DFT results

Calculations on tetragonal Ba2HfZrO6 (P4/mmm) with PBE yield a bulk modulus of 153 GPa. Calculations on LiYAgP2 (Pmmm) with PBEsol yield a density of states within about 0.2 eV of the Fermi level of 0.380 states/eV per atom. With PBEsol, we obtain for orthorhombic BaTiO3 (at 10 GPa) (remark: doubtful) a shortest distance from Ba to its first shell of neighbours of 2.758 Å. Calculations on monoclinic Sn3GeSe4 (Pm) (-0.5% biaxial strain in the (001) plane) with rev-vdW-DF2 (remark: doubtful) yield a mean electron effective mass of 0.19 electron masses.